Simulation summary

Compound  Space group  Case  Method  Remark  Result
diamond cubic silicon  #227  substitutional silver (AgSi), charge 0, spin 1/2, about Cs symmetry, nucleus: Si with 4 Si at 2.35 to 2.37 Å, 2.35 Å from the atom with the most spin, mean of 2 alike  HSE06  not the lowest state that a search found; not HSE06's ground state; may be spin-contaminated; sensitive to the k-mesh  local spin population from Voronoi analysis -0.015 electrons; spin-up minus spin-down s occupation in the atom's PAW sphere -0.002 electrons; local p-channel spin population (PAW-sphere projection) -0.009 electrons; integrated d spin density inside the atomic PAW sphere 0.001 electrons
4H-silicon carbide  #186  fluorine incorporated on the carbon sublattice neighboring a nitrogen interstitial (F_{C}–N_{i}), 4H polytype, charge +1, spin 1/2, on the hexagonal site of C, about Cs symmetry, nucleus: Si with 4 C at 1.88 to 1.90 Å, 3.02 Å from the atom with the most spin, mean of 2 alike  r2SCAN on HSE06 geometries  a lower, rearranged state exists  local spin population from Voronoi analysis 0.000 electrons
monoclinic hafnium oxide  #14  silicon incorporated on the hafnium sublattice (SiHf), charge +1, spin 1/2, about C1 symmetry, nucleus: Hf with 7 O at 2.03 to 2.27 Å, 2.15 Å from the atom with the most spin  PBEsol on HSE06 geometries  -  local spin population from Voronoi analysis -0.001 electrons